{"formula": "reduced-density amorphous InGaZnO4 (ρ = 4.75 g cm⁻³)", "case": "O atom (bonded to 2 In and 1 Ga; 3.09 Å from the defect) at an O vacancy (charge 0; the missing O was bonded to 3 In; nearest metals In at 1.7 Å, In at 1.9 Å, In at 2.0 Å, Zn at 3.1 Å and Zn at 3.4 Å)", "xc": "r2SCAN meta-GGA", "remark": "not checked against measurements; a learned potential made the glass; with the core hole its sign may differ", "O 1s binding energy shift without final-state effects, relative to the O average in the defect-free film [eV]": -0.53, "O 1s binding energy shift in the initial-state approximation, relative to the same atom without the defect [eV]": 0.12}